pilsenite (Bi4Te3), (0001)-oriented surface, Te termination above Bi by r2SCAN+rVV10 → work function 4.71 eV
ε-diiron nitride [P-31m, no. 162], (11-21)-oriented surface, half a layer of N termination above 3 Fe by r2SCAN → work function 4.52 eV